Simulation summary

At the PET-MAD-S 1.6 (machine-learned potential) level, the Ga<sub>3</sub>AsBi<sub>2</sub>(010) surface (No. 44) (13.0-Å-thick slab) shows a surface energy of 0.36 J m-2.

At the r2SCAN level, the MoLiC<sub>2</sub>(11-20) surface (No. 166) (6.1-Å-thick slab) shows a surface energy of 0.97 J m-2.

At the PET-OMAD-S (machine-learned potential) level, the cubic gallium(III) nitride(110) surface (4.8-Å-thick slab) shows a surface energy of 1.95 J m-2.

According to PBEsol, the Ta<sub>2</sub>AgLiTe<sub>6</sub>(010) surface (No. 12) (3.7-Å-thick slab) has a surface energy of 0.53 J m-2.

According to WC, the HgMgSe<sub>2</sub>(11-20) surface (No. 156) (4.3-Å-thick slab) has a surface energy of 0.32 J m-2.

According to PBEsol, the AlCo<sub>2</sub>Ti(110) surface (No. 123) (4.1-Å-thick slab) has a surface energy of 2.10 J m-2.

At the RPBE level, the Mg<sub>3</sub>Hg<sub>2</sub>S<sub>4</sub>Se(11-20) surface (No. 160) (4.1-Å-thick slab) shows a surface energy of 0.28 J m-2.

At the WC level, the Al<sub>2</sub>NiTa(100) surface (No. 119) (5.6-Å-thick slab) (remark: doubtful: it includes the strain energy of another functional's geometry) shows a surface energy of 2.10 J m-2.

According to rigid-ion Morse (force field), the A-type scandium(III) oxide(0001) surface (16.6-Å-thick slab) has a surface energy of 0.53 J m-2.

At the PBEsol level, the vanadium aluminum carbide MAX phase(11-20) surface (No. 194) (7.2-Å-thick slab) shows a surface energy of 3.16 J m-2.

At the PBE level, the (110) surface of Pd (Fm-3m) (9.7 Å film) shows a surface energy of 1.63 J m-2. In the lab, Pd (fcc, Fm-3m) shows a mean surface energy of 2.1 J/m².

According to SevenNet-l3i5 (machine-learned potential), the PdFeSi<sub>4</sub>(11-20) surface (No. 166) (3.8-Å-thick slab) has a surface energy of 1.40 J m-2.

According to MACE-MPA-0 (machine-learned potential), the NbZrTa<sub>2</sub>HfC<sub>5</sub>(010) surface (No. 44) (9.0-Å-thick slab) has a surface energy of 1.91 J m-2.

According to PBEsol, the indium monotelluride(110) surface (No. 12) (12.4-Å-thick slab) has a surface energy of 0.24 J m-2.

According to PBE, the (11-20) surface of PtNiAl3 (P3m1) (8.3 Å film) has a surface energy of 1.49 J m-2.

At the PBEsol level, the 3C-aluminum nitride(110) surface (4.6-Å-thick slab) shows a surface energy of 2.51 J m-2.

According to PET-OMat-S (machine-learned potential), the InPd<sub>2</sub>Sb(100) surface (No. 31) (7.9-Å-thick slab) has a surface energy of 0.77 J m-2.

According to MACE-MPA-0 (machine-learned potential), the (010) surface of TiTa (Cmmm) (18.6 Å film) has a surface energy of 1.83 J m-2.

At the PET-MAD-S 1.6 (machine-learned potential) level, the Cd<sub>5</sub>S<sub>4</sub>Se(100) surface (No. 44) (6.2-Å-thick slab) shows a surface energy of 0.47 J m-2.

According to r²SCAN+D3(BJ), the CuLiClBr(11-20) surface (No. 156) (3.9-Å-thick slab) (remark: doubtful: it includes the strain energy of another functional's geometry) has a surface energy of 0.25 J m-2.

At the PBE level, the Al<sub>2</sub>NbCs<sub>3</sub>C<sub>3</sub>(10-10) surface (No. 189) (5.4-Å-thick slab) shows a surface energy of 0.39 J m-2.

At the PW91 level, the beta-silicon nitride(0001) surface (No. 176) (5.9-Å-thick slab) (remark: doubtful: it includes the strain energy of another functional's geometry) shows a surface energy of 2.58 J m-2. Experiment gives Si3N4 (phase not stated) a mean surface energy of 1.8 J/m² (powder, clean, not oxidised).

At the EAM (force field) level, the Al<sub>5</sub>Ni<sub>2</sub>(100) surface (No. 12) (4.4-Å-thick slab) shows a surface energy of 1.47 J m-2.

According to MACE-MPA-0 (machine-learned potential), the zinc metasilicate(100) surface (No. 12) (11.8-Å-thick slab) has a surface energy of 1.46 J m-2.